Simulation summary

[r2SCAN+rVV10] α-cristobalite SiO2(101) with a single-silanol density of 4.9 nm⁻², band of the skeletal bend at Si bonded to four O (mixed with the Si-O stretch of O bonded to C and Si; torsion of OH bonded to Si; one mode per cell) at the reacting site after the step O-H* + Si(nPr)(OMe)3 → O-Si(OMe)3* + C3H8, lateral cell size 1.6 nm² (remark: not checked against measurements; the product may have lower forms): infrared intensity (per cell, field normal to the surface) = 1.3 km/mol